formula & symmetry & method & D(E) averaged from about 0.2 eV below to about 0.2 eV above E$_{F}$ [states/eV per atom] \\
\hline
TiNbCN & No. 11 & DFT-r2SCAN & 0.319 \\